First-principles data

zinc-blende SiGe (F-43m), S on Si's site, an ordered alloy, charge +1, Td symmetry by PBEsol at r²SCAN's lattice (remark: the cell may be too small) → mean S–Ge distance over 4 neighbors of the defect S atom in a 64-site cell with one k-point 2.511 Å
magnesium zinc selenide (MgZnSe₂) (P-4m2), Co_Zn, an ordered alloy by r²SCAN+rVV10 with HSE06 band edges (remark: such peaks were too low in GaN; this method missed its lab check on levels) → PL peak position for radiative hole capture by the -1 charge state 2.43 eV
amorphous ternary oxide containing indium and zinc in a mole ratio of 5 to 1, Zn atom (bonded to 4 O; 2.24 Å from the defect) at interstitial H (charge -1; as a hydroxyl; nearest metals Zn at 2.2 Å, In at 2.3 Å, In at 2.6 Å, In at 2.8 Å and In at 3.4 Å) by LAK on r²SCAN geometries (remark: such values missed their lab check; a learned potential made the glass; it may ionize in a larger cell; metals trap two of the electrons, and in HSE06 such forms are almost never as stable as charge +1) → nuclear quadrupole coupling constant C_Q of ⁶⁷Zn -21.3 MHz
platinum (Pt) (Fm-3m), (112) face, unreconstructed, vicinal to (111) by PBEsol (remark: not checked against measurements) → E_vac − E_F 5.68 eV [measured: Pt (Fm-3m): work function = 5.64 eV (polycrystal, photoelectric effect)]
Ta(CH₃)₃Cl₂* dissociation into Ta(CH₃)₃Cl* and Cl* on Si-terminated TaSi₂(10-12) with 17.7 preadsorbed Ta atoms per nm², 1.53 nm² cell by harmonic transition-state theory on optB88-vdW//rev-vdW-DF2 (remark: the same calculation in rev-vdW-DF2 missed its lab check on clean surfaces' barriers; the layer has a lower arrangement that the search missed; the barrier may be far too high, as the path may not begin at the reactant's lowest pose; the surface itself rearranges; may be too fast, as any rise to the separated fragments isn't counted) → common logarithm of the reaction probability per molecule striking the surface from the gas at 300 °C 0.0
amorphous ternary oxide containing gallium and zinc in a mole ratio of 1 to 2, O atom (bonded to 1 Ga and 2 Zn; to 2 Ga and 2 Zn without the defect; 2.06 Å from the defect) at an O vacancy holding one H (charge +1; as H on metal; the missing O was bonded to 1 Ga and 3 Zn; nearest metals Ga at 1.8 Å, Zn at 2.3 Å, Zn at 2.4 Å, Zn at 2.5 Å and Zn at 3.6 Å) by r2SCAN (remark: not checked against measurements; a learned potential made the glass; without the cell's charged background, about 0.2 eV higher per unit of positive charge; with the core hole its sign may differ) → initial-state chemical shift of the O 1s binding energy from its mean in the defect-free film -0.12 eV, O 1s binding energy shift in the initial-state approximation, relative to the same atom without the defect -0.01 eV
inward diffusion of N at the Ti(0001) surface, 1.9 N atoms/nm², from its most stable site on the surface to that up to 2.15 Å deep by BEEF-vdW + harmonic transition-state theory on rescaled rev-vdW-DF2 geometries and vibrations (remark: the same calculation in rev-vdW-DF2 missed its lab check; magnetic, but relaxed without spin) → log10 k (k in s⁻¹) at 200 °C 6.1, log10 k (k in s⁻¹) at 300 °C 7.3, log10 k (k in s⁻¹) at 400 °C 8.1
insertion channel of the gas-phase SiCl₂ + RhCl(PF₃)₂ reaction leading to Rh(SiCl₃)(PF₃)₂ by ωB97M-V//ωB97X-D3(BJ) (remark: this method missed its lab check on transition metals' reaction enthalpies; the bond is only partly broken in the product) → heat of reaction ΔH at 298 K -223.4 kJ mol⁻¹, reaction Gibbs free energy (T = 100 °C, p = 1 bar) -156.4 kJ mol⁻¹, reaction Gibbs free energy (T = 200 °C, p = 1 bar) -137.7 kJ mol⁻¹, reaction Gibbs free energy (T = 300 °C, p = 1 bar) -119.0 kJ mol⁻¹, reaction Gibbs free energy (T = 400 °C, p = 1 bar) -100.5 kJ mol⁻¹
gaseous MnCp(CO)(PF3), name: carbonyl(cyclopentadienyl)(trifluorophosphine)manganese by PBE0-D3(BJ)//ωB97X-D3(BJ) (remark: a ground state's spin is unsure) → S–T gap E_singlet − E_triplet (without ZPVE) 0.29 eV
hydroxylated monoclinic ZrO2(001), with 7.5 bridging OH per nm², N atom (in C6H18N3Zr; bonded to 2 C and Zr; one of 2 alike) of the adsorbed product of the step O-H* + Zr(NMe2)4 → O-Zr(NMe2)3* + HNMe2, coverage 0.93 per nm² by HSE06 ΔSCF on r²SCAN+rVV10 geometries (remark: not checked against measurements; the product may have lower forms) → N 1s CLS (reference: N coordinated to 2 C and 1 Zr in a free Zr(NMe2)4 molecule) -0.47 eV
amorphous ternary oxide containing gallium and zinc in a mole ratio of 5 to 1, O atom (bonded to 2 Ga at 1.83 to 1.84 Å), defect-free, quenched sample 3 by LAK on r²SCAN geometries (remark: such values missed their lab check; a learned potential made the glass) → ¹⁷O quadrupole coupling C_Q (eQV_zz/h) 4.09 MHz
Sc(C₂H₅)₂Br + Zn(C₂H₅)₂ → Sc(C₂H₅)₃ + Zn(C₂H₅)Br (gas-phase ligand exchange) by ωB97X-D3(BJ) → length of the reacting Sc–Br bond in the first reactant 2.49 Å, Sc-Br Mayer BO (reacting bond, reactant 1) 0.93, net charge on the Sc atom in reactant 1 by Hirshfeld partitioning 0.52 e, reacting Zn-C bond distance in reactant 2 1.96 Å, Mayer bond order in reactant 2 of the Zn–C bond involved in the reaction 0.97, Hirshfeld charge of the zinc atom in the second reactant 0.48 e